When a neutral Sr vacancy in SrZrN2 in R-3m (Sr-rich) is calculated with DFT-r2SCAN, the defect formation energy is 3.79 eV. We ran DFT-r2SCAN on a neutral vacant O site in Ca3Sc8ThO16 in #31 (O-rich) and found that its defect formation energy is 6.78 eV. We ran DFT-r2SCAN on a neutral vacant N site in PtTi35N36 in #123 (N-rich) and found that its defect formation energy is -3.12 eV. We ran r2SCAN+rVV10 on a neutral vacant Te site in Ca8MgCd3As4Te6 in #164 (Te-rich) and found that its defect formation energy is 4.53 eV. We ran DFT-r2SCAN on a neutral vacant Mg site in beta-MgPd3 (Mg-rich) and found that its defect formation energy is 3.08 eV. We ran DFT-PBEsol on a neutral vacant N site in TmHfN2 in #166 (N-rich) and found that its defect formation energy is 4.26 eV. We ran DFT-r2SCAN on a neutral O vacancy in SrIn2O4 in Pnma (O-rich) and found that its defect formation energy is 4.68 eV. When a neutral vacant O site in ordered W0.5Mo0.5O3 in #4 (O-rich) is calculated with DFT-r2SCAN, the defect formation energy is 2.81 eV. We ran DFT-r2SCAN on a neutral vacant Ba site in BaPtSb in #187 (Ba-rich) and found that its defect formation energy is 4.47 eV. We ran DFT-r2SCAN on a neutral vacant Al site in W2AlB2 in #59 (Al-rich) and found that its defect formation energy is 0.39 eV. We ran r2SCAN+rVV10 on a neutral vacant Se site in Y3InSe5 in #10 (Se-rich) and found that its defect formation energy is 2.72 eV. We ran DFT-r2SCAN on a neutral vacant O site in CaSc4O6 in #63 (O-rich) and found that its defect formation energy is 6.56 eV. When a neutral vacant S site in In4GeS3 in #139 (S-rich) is calculated with DFT-r2SCAN, the defect formation energy is 1.77 eV. We ran r2SCAN+U on a neutral Si vacancy in NaCa3Mn4HSi8O23 in P1 (Si-rich) and found that its defect formation energy is 1.72 eV. We ran DFT-r2SCAN on a neutral vacant O site in K2Mo3O10 (potassium trimolybdate) in #15 (O-rich) and found that its defect formation energy is 3.43 eV. When a neutral vacant Ti site in Zr4Ti7SbO24 in #1 (Ti-rich) is calculated with DFT-r2SCAN, the defect formation energy is 5.49 eV.